Computed values

At the revPBE0 level, indium gallium aluminum phosphide (InGaAl5P7) [R3m, no. 160] (under biaxial strain of +1% in the (0001) plane) shows a volume of 22 Å³ per atom. At the PBEsol level, Cd2LaPt [Cmcm] shows a formation energy of -0.7 eV per atom. At the PET-OMat-S (machine-learned potential) level, WFeB2 [Pnma] shows a volume of 9 Å³ per atom. At the HISS level, intermetallic Nb2Mn3Rh [P6_3/mmc, no. 194] (remark: doubtful: it relaxed to a cell whose proportions differ from the given one's by over 8%) shows a density of states within about 0.4 eV of the Fermi level of 0.477 states/eV per atom.